First-principles data

r²SCAN gives Pa3Mo3Ga8 in Immm a density of 9.97 g/cm³, a cohesive energy of 4.50 eV/atom and a states at Fermi level of 0.642 per eV per atom.
r²SCAN+rVV10 predicts that YSc2Se3I3 in Pmmn has a density of 4.53 g/cm³, an energy above competing phases of 24 meV/atom and a cohesive energy of 4.60 eV/atom.
r²SCAN gives Nd2MgTi4O12 in Pm a density of 5.09 g/cm³ and an energy above competing phases of 59 meV/atom.
r²SCAN+rVV10 predicts that Al2TeS4 in C2/m has a density of 3.17 g/cm³, an energy above competing phases of 71 meV/atom and a cohesive energy of 4.01 eV/atom.
optB86b-vdW gives ThH2Br2 in P-3m1 a density of 6.75 g/cm³ and an energy above competing phases of -55 meV/atom.
r²SCAN predicts that AlWSbO6 in P3 has a density of 5.99 g/cm³, an energy above competing phases of 61 meV/atom and a cohesive energy of 5.75 eV/atom.
r²SCAN gives Nb3SnBP in R3m a density of 7.46 g/cm³ and a states at Fermi level of 0.46 per eV per atom.
r²SCAN gives LiOsAs in P4/nmm a density of 9.12 g/cm³, an energy above competing phases of 140 meV/atom, a cohesive energy of 4.51 eV/atom and a states at Fermi level of 0.31 per eV per atom.
r²SCAN predicts that Li2MgTiO4 in I-4m2 has a density of 3.50 g/cm³ and an energy above competing phases of 23 meV/atom.
r²SCAN gives Nb5GaB2 in I4/mcm a density of 7.95 g/cm³, a cohesive energy of 6.49 eV/atom and a states at Fermi level of 0.481 per eV per atom.
r²SCAN gives Zr2CuSi4 in Cmcm a density of 5.31 g/cm³, an energy above competing phases of 5 meV/atom, a cohesive energy of 5.45 eV/atom and a states at Fermi level of 0.27 per eV per atom.
r²SCAN predicts that Sc2MgH2 in I4/mmm has a density of 2.65 g/cm³, an energy above competing phases of -10 meV/atom, a cohesive energy of 3.36 eV/atom and a states at Fermi level of 0.33 per eV per atom.